r2SCAN+rVV10 run on adsorbed GaCl on bare Cu(111), associative (non-dissociative) adsorption at 1.14 nm⁻² finished: net charge of the adsorbed species by Bader partitioning = 0.17 e, adsorbate-induced work function change = 0.35 eV
ωB97M-V without VV10//ωB97X-D3(BJ) run on gaseous MoH2F2, name: difluorodihydridomolybdenum (remark: a ground state's spin is unsure) finished: total dipole moment = 0.21 D